First-principles data

| Formula | Case | Functional | Remark | Result |
|---|---|---|---|---|
| unsupported (100) nanosheet comprising 8 cationic layers of t-HfO2 (P42/nmc) | indices for (a, b, c) = (3.6, 3.6, 5.2) Å, 3 NH3(ads) per 37 Å² on each side | LDA on r2SCAN+rVV10 geometries | not checked against measurements | γ_surf (mean of both faces, relative to the crystal and free NH3 at 0 K) 0.01 J/m^2; E_form from bulk monoclinic P21/c and free molecular NH3 at 0 K 117.8 meV per cation; relative energy of the parent bulk polymorph, referenced to bulk monoclinic P21/c 114.6 meV per cation |
| MoOCl3⁻ formation by electron attachment to gas-phase MoOCl4 with loss of a neutral chlorine atom | - | B2GP-PLYP-D3(BJ)//ωB97X-D3(BJ) | not checked against measurements | thermodynamic threshold energy at 0 K -0.69 eV |